DFT results

According to rev-vdW-DF2, the band of the antisymmetric C-H stretch of CH3 bonded to N (the higher in wavenumber of 2 such; 6 modes per cell) at the reacting site after the step Zr-O-H* + Hf(NMe2)4 → Zr-O-Hf(NMe2)3* + HNMe2 (earlier: ZrCl4 binds at O-H and loses Cl as HCl, then H2O replaces the grafted group's Cl with OH, releasing HCl (three times)) on α-cristobalite SiO2(101) slab bearing 4.9 single silanols (≡Si-OH) per square nanometer of surface (1.6 nm² cell) (remark: the product may have lower forms) has an average length of the bonds undergoing the stretching vibration of 1.103 Å.